DFT results

Calculations on Hf3ZrS5Se3 in P3m1, no. 156 with evGW0@r2SCAN yield a calculated direct gap E_g,dir of 1.992 eV.